Calculated properties

Within rev-vdW-DF2, O at a subsurface interstitial site of Ru(10-10) (adsorbate density 10.1 O nm⁻² (7/cell), lowest-energy position of the weakest-bound atom for depths from 2.15 to 4.3 Å, remaining adsorbates on the surface) (remark: metastable, as a structure with another adatom moved lies lower) is found to have a z(O) − z(top atoms of clean surface) of -2.97 Å, a distance between O and the closest Ru atom of 1.90 Å, a shortest distance from this oxygen atom to another oxygen atom of the layer of 4.45 Å and a Bader charge on O of -0.92 e.
O at a subsurface interstitial site of Rh(100) (adsorbate density 5.2 O nm⁻² (3/cell), lowest-energy position of the weakest-bound atom for depths from 2.15 to 4.3 Å, remaining adsorbates on the surface) was studied in rev-vdW-DF2 (remark: metastable, as a structure with another adatom moved lies lower), where its z(O) − z(top atoms of clean surface) equals -3.03 Å, its distance between O and the closest Rh atom equals 1.92 Å, its shortest distance from this oxygen atom to another oxygen atom of the layer equals 5.77 Å and its Bader charge on O equals -0.82 e.